{"formula": "FeSi-type ruthenium monosilicide", "sg": "P213", "case": "arsenic interstitial (As_i), with the pure elements as reservoirs", "xc": "r2SCAN with HSE06 band edges", "remark": "an unsure finite-size correction; not converged with the cell's size; a lower state may be missing; the guest may have taken a host atom's site; not checked against measurements", "formation energy with Fermi level in mid gap [eV]": 6.61, "most stable charge with Fermi level in mid gap [e]": 1}
{"formula": "an isolated pair of neutral Ca and Pd atoms", "case": "lowest electronic state found, relative to the separate atoms", "xc": "scalar-relativistic PBE0", "remark": "not checked against measurements", "interaction energy (1.2 Å apart) [eV]": 44.75, "interaction energy (1.3 Å apart) [eV]": 27.53, "interaction energy (1.4 Å apart) [eV]": 16.44, "interaction energy (1.5 Å apart) [eV]": 9.357, "interaction energy (1.6 Å apart) [eV]": 4.872, "interaction energy (1.8 Å apart) [eV]": 0.296}
{"formula": "the third intermediate in the aqueous cleavage of the Si-N bond of Si(NH2)(OH)2-NH2 (a cluster model of silicon nitride) by OH⁻", "case": "3 further explicit waters, etchant at 1 mol/L, associative path; at this point: adduct", "xc": "ωB97M-V/SMD//B3LYP-D4", "Si-N Wiberg bond order (bond to the leaving group)": 0.71, "intrinsic atomic orbital charge on the central Si [e]": 1.78, "intrinsic atomic orbital charge on the leaving N [e]": -1.01}
{"formula": "gaseous Ru(OMe)", "case": "name: methoxoruthenium", "xc": "ωB97M-V without VV10//ωB97X-D3(BJ)", "remark": "not checked against measurements", "mean static electronic polarizability [Å³]": 9.35}
{"formula": "gas-phase dissociation SnCl2(NEt2) → SnCl(NEt2) + Cl", "xc": "PBE0-D3(BJ)//ωB97X-D3(BJ)", "remark": "not checked against measurements", "bond dissociation energy at 0 K [eV]": 2.35}
{"formula": "amorphous carbon-doped silicon oxide (SiCOH) with a methyl/Si molar ratio of unity (represented by Si22C22O33H66)", "case": "reaction Si-CH3 + HCl → Si-Cl + CH4 of one molecule with one Si-CH3 bond, mean over 3 typical bonds", "xc": "rev-vdW-DF2 on r2SCAN+rVV10 geometries", "remark": "barely checked against measurements; the glass is a bond-switching model; probably about 0.2 eV too low, to judge by coupled cluster on molecules", "transition-state energy (relative to the free gas and the empty glass) [eV]": 1.62, "activation barrier (from the molecule's lowest state beside the bond) [eV]": 2.09}
{"formula": "wurtzite cadmium sulfide", "sg": "P63mc", "case": "ruthenium interstitial (Ru_i)", "xc": "r2SCAN+rVV10", "distance from the Ru atom to its nearest neighbour, S (charge +3) [Å]": 2.49, "distance from the Ru atom to its nearest neighbour, S (charge +2) [Å]": 2.55, "distance from the Ru atom to its nearest neighbour, S (charge +1) [Å]": 2.32, "distance from the Ru atom to its nearest neighbour, S (charge 0) [Å]": 2.41}
{"formula": "gas-phase dissociative ionization e⁻ + Zr(vinyl)(OMe)3 → Zr(vinyl)(OMe)2 + OCH3⁺ (rearranged) + 2 e⁻", "xc": "r2SCAN-D4//ωB97X-D3(BJ)", "remark": "not checked against measurements", "thermochemical threshold energy at 0 K [eV]": 12.11}
{"formula": "otherwise pristine 2×1-reconstructed silicon (001) surface", "case": "band of the bend of SiH bonded to three Si (2 modes per cell) at the reacting site after the step SiH2* → SiH* + H* (bridging neighbouring atoms of two dimers in one row (Si and Ge)), 2.4 nm² cell", "xc": "rev-vdW-DF2", "remark": "the product may have lower forms", "harmonic wavenumber (intensity-weighted mean) [cm-1]": 587}
{"formula": "bixbyite In2O3", "sg": "Ia-3", "case": "Rh on In's site, on the 8a site with 6 O neighbours at a mean 2.18 Å", "xc": "HSE06", "distance from the Rh atom to its nearest neighbour, O (charge 0) [Å]": 2.07, "displacement of the Rh atom from the lattice site (charge 0) [Å]": 0.00}
{"formula": "Cs2In3", "sg": "I4/mmm", "case": "r2SCAN structure", "xc": "PBEsol", "remark": "its Fermi surface is small, so slight doping could change this greatly; it has a gap, or nearly one, in some functional, so may be no metal", "ballistic conductance per area (across the (001) plane) [×10¹⁵ S/m²]": 0.0170, "ballistic conductance per area (across the (100) plane) [×10¹⁵ S/m²]": 0.0424, "ballistic conductance per area (across the (110) plane) [×10¹⁵ S/m²]": 0.0387, "ballistic conductance per area (across the (101) plane) [×10¹⁵ S/m²]": 0.0395, "ballistic conductance per area (across the (111) plane) [×10¹⁵ S/m²]": 0.0375}
{"formula": "the reaction Mo((CH3)3CN)2(N(CH3)2)2* → Mo((CH3)3CN)2(N(CH3)2)* + N(CH3)2* on Mo(110) precovered with 3.4 C2H5 per nm²", "case": "1.75 nm² cell", "xc": "optB88-vdW//rev-vdW-DF2", "remark": "the same calculation in rev-vdW-DF2 missed its lab check on clean surfaces' barriers; the layer rearranges into a higher form than its reference, and a lower one may exist; the barrier may be too high, as the path starts above the reactants' lowest state", "activation barrier from the adsorbed reactant [eV]": 0.51}
{"formula": "tantalum disilicide", "sg": "P6222", "case": "tantalum-site germanium (Ge_Ta)", "xc": "PBEsol", "remark": "not checked against measurements", "formation energy relative to that of Ge's most stable site (extreme Ta-rich limit, where a native defect costs no energy) [eV]": 6.26, "formation energy relative to that of Ge's most stable site (extreme Si-rich limit, where a native defect costs no energy) [eV]": 0.04, "formation energy relative to that of Ge's most stable site (chemical potentials midway between their two extremes) [eV]": 3.15}
{"formula": "Cu adatom on fcc Cu(210)", "case": "in a larger cell of 180 sites, ideal cut", "xc": "PBEsol", "remark": "the same calculation in r2SCAN missed its lab check; this ideal face wouldn't be stable in equilibrium", "migration barrier (along [001]) [eV]": 0.76, "migration barrier (across [001]) [eV]": 0.91}
{"formula": "Al3Ru2", "sg": "I4/mmm", "case": "aluminum-site copper (Cu_Al), the 4e Al site", "xc": "PBEsol", "remark": "not checked against measurements", "formation energy relative to that of Cu's most stable site (extreme Ru-rich limit, where a native defect costs no energy) [eV]": 0.00, "formation energy relative to that of Cu's most stable site (extreme Al-rich limit, where a native defect costs no energy) [eV]": 1.96, "formation energy relative to that of Cu's most stable site (chemical potentials midway between their two extremes) [eV]": 0.14}
{"formula": "reaction 10 TaN(s) + (CH3)2NNH2(g) → 2 Ta5N6(s) + 2 CH4(g)", "xc": "optB88-vdW//rev-vdW-DF2", "remark": "not checked against measurements", "electronic reaction energy [eV]": -3.68, "reaction free energy with each gas at 1 bar (200 °C) [eV]": -4.66, "reaction free energy with each gas at 1 bar (300 °C) [eV]": -4.81, "reaction free energy with each gas at 1 bar (400 °C) [eV]": -4.95}